Within DFT-PBEsol, Mg4RhCu (space group I422) (+4.5% shear strain between [110] and [001]) is found to have a theoretical band gap of 0.00 eV.
Within DFT-r2SCAN, Ag8 Ca3 Sr1 (space group Cm) is found to have a theoretical band gap of 0.00 eV.
Within RPA@r²SCAN, Be1 Li1 O4 V1 (space group I-4) is found to have an E_f of -2.55 eV per atom.
Zr4NiRu (space group I422) was studied in MACE-MPA-0 (machine-learned potential), where its Hill shear modulus equals 31.11 GPa, its modulus of elasticity (Hill average) equals 86.08 GPa, its elastic stiffness c11 equals 171.8 GPa, its elastic stiffness c12 equals 122.7 GPa, its elastic stiffness c13 equals 90.32 GPa and its elastic stiffness c33 equals 163.7 GPa.